Computed values

[HSE06] Pb2NbO2(SeO3)2Cl (No. 4): calculated band gap E_g = 3.6 eV [measured: Pb2NbO2(SeO3)2Cl (monoclinic): band gap 3.67 eV]